Computed values

r²SCAN gives an O atom (bonded to 2 Ga and 1 Zn at 1.87 to 1.93 Å) in low-density amorphous InGaZnO₄ (5.53 g/cm³) (quenched, defect-free, sample ID 2) (remark: such values missed their lab check; a learned potential made the glass) a quadrupole coupling C_Q of ¹⁷O of 4.60 MHz and a field-gradient asymmetry η of 0.35.